## rhombohedral Ca4RhAg3 (R-3m), (10-10) facet, 5.8 Å film
DFT (LDA) results
computed energy gap: 0.0 eV

## orthorhombic TiNiP (Pnma), (0 0 1) facet, 13.7 Å film
WC results
computed energy gap: 0.0 eV

## tetragonal Ti5AlPb2 (I4/mcm)
r2SCAN+SOC results
computed energy gap: 0.0 eV

## trigonal Li2PbF6 (P-31m), (11-20) facet, 7.6 Å film
HISS results
computed energy gap: 3.0 eV

## Co5NiGa6, (010) film, about 12 Å thick ({110} on the underlying cubic axes), with Ru for the outermost Co
hybrid DFT (HSE06) results
computed energy gap: 0.0 eV

## tetragonal SrCo2Ga2 (P4/nmm), (1 0 0) facet, 4.2 Å film
DFT (r2SCAN) results
computed energy gap: 0.0 eV

## orthorhombic Ir5Pt (Cmmm), (1 0 0) facet, 7.7 Å film
HSEsol results
computed energy gap: 0.0 eV

## VRh5, (010)-cut slab, about 11 Å thick, with Ru for the outermost Rh
hybrid DFT (HSE06) results
computed energy gap: 0.0 eV